| formula | symmetry | case | theory | volume per atom [Å^3/atom] |
|---|---|---|---|---|
| WZnAl₂ | I4̄m2, no. 119 | +1% biaxial strain in the (001) plane | r²SCAN+rVV10 | 14.6 |
| Cs₂NaNbSe₄ | I4̄2m, no. 121 | - | AM05 | 35.8 |